According to r2SCAN with spin–orbit coupling, mobile electrons in Sr6BiAl(BO3)6 (space group R-3, #148) (remark: The electrons are so heavy that they may hop rather than move in bands, which the calculation assumes) has a Seebeck coefficient α for a doping density of 1e+18/cm³ at 300 K of -718 μV/K, a Seebeck coefficient α for a doping density of 1e+19/cm³ at 300 K of -520 μV/K, a Seebeck coefficient α for a doping density of 1e+20/cm³ at 300 K of -320 μV/K and a Seebeck coefficient α for a doping density of 1e+21/cm³ at 300 K of -111 μV/K.
At the HSE06 with spin–orbit coupling level, holes in CuMo2SbO8 (space group C2/c) (remark: The holes are so heavy that they may hop rather than move in bands, which the calculation assumes) shows a Seebeck coefficient α for a doping density of 1e+18/cm³ at 300 K of 764 μV/K, a Seebeck coefficient α for a doping density of 1e+19/cm³ at 300 K of 566 μV/K, a Seebeck coefficient α for a doping density of 1e+20/cm³ at 300 K of 367 μV/K and a Seebeck coefficient α for a doping density of 1e+21/cm³ at 300 K of 166 μV/K.
According to r2SCAN with spin–orbit coupling, conduction electrons in monoclinic SrAg$_{2}$GeSe$_{2}$S$_{2}$ (space group C2) (remark: The undoped crystal's own electrons and holes change the coefficient by 10 μV/K or more up to 10¹⁸ per cm³ at 900 K, and the second set's often at heavier doping and lower temperature too. Those values hang on the gap, and on giving electrons and holes the same relaxation time. r2SCAN usually makes a gap too narrow. HSE06 gives these bands a gap of 1.09 eV) has a Seebeck coefficient α for a doping density of 1e+18/cm³ at 300 K of -350 μV/K, a Seebeck coefficient α for a doping density of 1e+19/cm³ at 300 K of -182 μV/K, a Seebeck coefficient α for a doping density of 1e+20/cm³ at 300 K of -75 μV/K and a Seebeck coefficient α for a doping density of 1e+21/cm³ at 300 K of -38 μV/K.
At the HSE06 with spin–orbit coupling level, conduction electrons in 2H delafossite CuInO$_{2}$ shows a Seebeck coefficient α for a doping density of 1e+18/cm³ at 300 K of -392 μV/K, a Seebeck coefficient α for a doping density of 1e+19/cm³ at 300 K of -202 μV/K and a Seebeck coefficient α for a doping density of 1e+20/cm³ at 300 K of -66 μV/K.